First-principles data

Crystal & Case & Functional & Remark & log10 of the surface reaction rate constant relative to the adsorbed state, k in s⁻¹, T = 250 °C \\
\hline
a-SiO₂ with a surface OH coverage of 4.1 per nm² & reaction [C4H12NSi]* + Ru(C6H6)(chd) → [C4H12NSi]Ru(C6H6)* + chd (Ru(C6H6)(chd) = (benzene)(1,3-cyclohexadiene)ruthenium) at a full inhibitor layer of bis(dimethylamino)dimethylsilane (bound by SiMe2(NMe2)2 + H* → SiC4H12N* + C2H7N; 2.1 per nm²), less one molecule per cell,, 1.45 nm² surface unit cell, gas-phase pressure of 10 Pa & transition-state theory on ωB97M-V//r2SCAN+rVV10 & not checked against measurements; a spectator ligand has slipped on or left its metal; an unconfirmed saddle; one patch of a glass that a learned potential made; the reference layer relaxed to a lower form; the slab has a lower form; with estimated vibrations & -15.2 \\